Calculated properties

## SiO2 (amorphous, Si-CH3 coverage 4.1 nm⁻²), C atom (bonded to 3 H and C; C-C 1.51 Å) of intact adsorbed AlMe2(OiPr), adsorbate coverage of 0.69 per nm²
r2SCAN on r2SCAN+rVV10 geometries results
remark: one small patch, and a learned potential made the glass
net Bader charge of the carbon atom in the ground state: 0.06 e
final-state Bader charge of C, including the core-hole charge: -1.13 e
change in adsorbate Bader electron population from the ground state to the core-hole state (overestimates electron transfer): 0.10